r²SCAN-D4//ωB97X-D3(BJ) run on gas-phase protolysis Cu(iPr-amd) + N2H4 → Cu(NH2NH) + HiPr-amd, HiPr-amd: N,N'-diisopropylacetamidine, iPr-amd: N,N'-diisopropylacetamidinate (remark: the same calculation in ωB97M-V missed its lab check on transition metals' reaction enthalpies) finished: reaction enthalpy at 298 K = 55.8 kJ/mol
r²SCAN-D4//ωB97X-D3(BJ) run on bimolecular gas-phase exchange TiCl4 + Zn(C2H5)2 → Ti(C2H5)Cl3 + Zn(C2H5)Cl (remark: not checked against measurements) finished: reaction enthalpy at 298 K = -11.7 kJ/mol
PW6B95-D3(BJ)//ωB97X-D3(BJ) run on the gas-phase reaction Si(OCH3)3(CH2CH2CH3) + cyclo[OSiH2OSiH2OSiH2OSiH2] → Si(OCH3)2(CH2CH2CH3)(OSiH2OSiH2OSiH2OSiH2OCH3), second reactant: a molecular model of a siloxane ring of four Si; surface modeled: silica (remark: not checked against measurements) finished: reaction enthalpy at 298 K = -43.1 kJ/mol
ωB97M-V//PBE0-D3(BJ) run on gas-phase reaction AlH2(tBu) → AlH + isobutane (remark: not checked against measurements) finished: reaction enthalpy at 298 K = 84.7 kJ/mol, Gibbs energy of reaction at 298 K and 1 bar = 49 kJ/mol, Gibbs energy of reaction at 500 K and 1 bar = 24 kJ/mol, Gibbs energy of reaction at 700 K and 1 bar = 1 kJ/mol